Formula, System, Functional, Remark, Decadic logarithm of the uptake rate ratio r(Ru(0001))/r(Al2O3) at 150 °C, Decadic logarithm of the uptake rate ratio r(Ru(0001))/r(Al2O3) at 250 °C, Decadic logarithm of the uptake rate ratio r(Ru(0001))/r(Al2O3) at 350 °C
bare Ru(0001) versus amorphous Al2O3 with 7.2 OH per nm², "initial uptake of bis(cyclopentadienyl)ruthenium with no inhibitor, precursor at 10 Pa", transition-state theory on optB88-vdW//r2SCAN+rVV10 (no better than guessing on published processes), "r2SCAN+rVV10 missed its lab check on sticking probabilities; first steps on ideal surfaces, not a film's selectivity; one patch of a glass that a learned potential made; the slab has a lower form; this approach missed its lab check on selectivity; uptake on Ru(0001) may be too high", 16.9, 14.5, 12.9